Calculated properties

rev-vdW-DF2 gives SiH2I2 adsorbed on the bare (0001) facet of Ti (coverage 0.84 per nm², reacted: split into SiH (on Ti), H (on Ti) and 2 × I (on Ti), 1 Si-H and 2 I-Si bonds opened) (remark: the program warned about an electronic state) a shortest bond length between an I atom of the adsorbate and an Ti atom of the surface of 2.78 Å.